Calculated properties

According to DFT (r2SCAN), the Fe(Ti) defect in rhombohedral BTO has a local magnetic moment on the Fe atom in charge state +2, within its PAW sphere of 2.38 Bohr magnetons, a local magnetic moment on the Fe atom in charge state +1, within its PAW sphere of 2.46 Bohr magnetons, a local magnetic moment on the Fe atom in charge state -1, within its PAW sphere of 4.08 Bohr magnetons and a local magnetic moment on the Fe atom in charge state -2, within its PAW sphere of 3.70 Bohr magnetons.